Simulation summary

crystal & case & functional & remark & result \\
\hline
hydroxylated m-ZrO2(-111) with 4.5 bridging OH/nm² & reaction O-H* + Ru(EtCp)2 → O-Ru(EtCp)* + EtCpH (Ru(EtCp)2 = bis(ethylcyclopentadienyl)ruthenium) at a full inhibitor layer of aniline (bound by aniline + OH* → C6H6N* + H2O; 2.3 per nm²), less one molecule per cell,, in-plane cell area 1.33 nm², pressure of the gas 10 Pa & transition-state theory on r²SCAN+rVV10 & not checked against measurements; an unconfirmed saddle; with estimated vibrations & Arrhenius activation energy Ea with the adsorbed state as initial state, T = 250 °C 2.31 eV; log10 of the frequency factor for reaction of the adsorbed molecule in s⁻¹ at 250 °C 12.5; log10 of the rate constant from the adsorbed state in s⁻¹ at 250 °C -9.8; log10 of the rate constant of the reverse reaction in s⁻¹ at 250 °C 8.7; log10 of the reaction probability per impingement at T = 250 °C -17.6 \\
amorphous HfO2 with 6.7 OH per nm² & reaction O-H* + HfCl4 → O-HfCl3* + HCl at a full inhibitor layer of aniline (bound by aniline + OH* → C6H6N* + H2O; 4.2 per nm²), less one molecule per cell,, 1.19 nm² cell, gas at 10 Pa & transition-state theory on HSE06-D3(BJ)//r²SCAN+rVV10 & not checked against measurements; from a constrained structure, not a true saddle; one patch of a glass that a learned potential made; the top may be a constrained point on the way into the layer; with estimated vibrations & Arrhenius activation energy Ea with the adsorbed state as initial state, T = 250 °C 0.41 eV; log10 of the rate constant from the adsorbed state in s⁻¹ at 250 °C 9.5; log10 of the reaction probability per impingement at T = 250 °C -0.8 \\
a-SiO2 (4.1 OH/nm²) & reaction [C5H9O2]* + Mo(CO)6 → [C5H9O2]Mo(CO)5* + CO at a full inhibitor layer of pivalic acid (bound by tBuCOOH + OH* → C5H9O2* + H2O; 2.8 per nm²), in-plane cell area 1.45 nm², pressure of the gas 10 Pa & transition-state theory on HSE06-D3(BJ)//r²SCAN+rVV10 & not checked against measurements; one patch of a glass that a learned potential made; the slab has a lower form; with estimated vibrations & Arrhenius activation energy Ea with the adsorbed state as initial state, T = 250 °C 1.45 eV; log10 of the rate constant from the adsorbed state in s⁻¹ at 250 °C -1.3; log10 of the rate constant of the reverse reaction in s⁻¹ at 250 °C 9.0; log10 of the reaction probability per impingement at T = 250 °C -13.3 \\
clean Ru(0001) surface & reaction Zr(NMe2)4 → C8H23N4Zr* + H* (by C-H scission; Zr(NMe2)4 = tetrakis(dimethylamido)zirconium), in-plane cell area 1.01 nm², pressure of the gas 10 Pa & transition-state theory on optB88-vdW//r²SCAN+rVV10 & r2SCAN+rVV10 missed its lab check on sticking probabilities; crowded by its periodic images & Arrhenius activation energy Ea with the adsorbed state as initial state, T = 250 °C 0.37 eV; log10 of the rate constant from the adsorbed state in s⁻¹ at 250 °C 9.6; log10 of the rate constant of the reverse reaction in s⁻¹ at 250 °C 5.2; log10 of the reaction probability per impingement at T = 250 °C 0.0 \\
a-Si3N4 with an areal density of 4.3 per nm² for NH2 and 4.3 per nm² for NH & reaction N-H* + Ru(EtCp)2 → N-Ru(EtCp)* + EtCpH (Ru(EtCp)2 = bis(ethylcyclopentadienyl)ruthenium) at a full inhibitor layer of benzoic acid (bound by PhCOOH + NH2* → C7H5O2* + NH3; 4.3 per nm²), in-plane cell area 1.16 nm², pressure of the gas 10 Pa & transition-state theory on r²SCAN+rVV10 & not checked against measurements; from a constrained structure, not a true saddle; its edge-sharing tetrahedra may be unusually reactive; one patch of a glass that a learned potential made; the slab has a lower form; with estimated vibrations & Arrhenius activation energy Ea with the adsorbed state as initial state, T = 250 °C 9.80 eV; log10 of the frequency factor for reaction of the adsorbed molecule in s⁻¹ at 250 °C 12.9; log10 of the rate constant from the adsorbed state in s⁻¹ at 250 °C -81.5; log10 of the reaction probability per impingement at T = 250 °C -94.0 \\
a-TiO2 (4.1 OH/nm²) & reaction O-H* + HfCl4 → O-HfCl3* + HCl at a full inhibitor layer of 3-hexyne (bound by hexyne + H* → C6H11*; 2.7 per nm²), less one molecule per cell,, in-plane cell area 1.46 nm², pressure of the gas 10 Pa & transition-state theory on HSE06-D3(BJ)//r²SCAN+rVV10 & not checked against measurements; an unconfirmed saddle; one patch of a glass that a learned potential made; with estimated vibrations & Arrhenius activation energy Ea with the adsorbed state as initial state, T = 250 °C 1.07 eV; log10 of the rate constant from the adsorbed state in s⁻¹ at 250 °C 2.8; log10 of the reaction probability per impingement at T = 250 °C 0.0 \\
amorphous WO3 with 4.1 × 10¹⁴ OH/cm² (model of W native oxide) & reaction O-H* + HfCl4 → O-HfCl3* + HCl at a full inhibitor layer of (dimethylamino)trimethylsilane (bound by SiMe3(NMe2) + H* → SiC3H9* + C2H7N; 2.7 per nm²), less one molecule per cell,, in-plane cell area 1.46 nm², pressure of the gas 10 Pa & transition-state theory on ωB97M-V//r²SCAN+rVV10 & not checked against measurements; from a constrained structure, not a true saddle; one patch of a glass that a learned potential made; with estimated vibrations & Arrhenius activation energy Ea with the adsorbed state as initial state, T = 250 °C 1.87 eV; log10 of the rate constant from the adsorbed state in s⁻¹ at 250 °C -5.0; log10 of the reaction probability per impingement at T = 250 °C -11.0 \\
clean Mo(110) surface & reaction MoO2(acac)2 → C10H13MoO6* + H* (by C-H scission; MoO2(acac)2 = bis(acetylacetonato)dioxomolybdenum) at a full inhibitor layer of butanethiol (bound by BuSH → C4H9S* + ½ H2; 5.9 per nm²), in-plane cell area 1.54 nm², pressure of the gas 10 Pa & transition-state theory on optB88-vdW//r²SCAN+rVV10 & not checked against measurements; from a constrained structure, not a true saddle; the inhibitors move aside, over an unknown barrier; with estimated vibrations & Arrhenius activation energy Ea with the adsorbed state as initial state, T = 250 °C 5.04 eV; log10 of the rate constant from the adsorbed state in s⁻¹ at 250 °C -39.1; log10 of the reaction probability per impingement at T = 250 °C -49.6 \\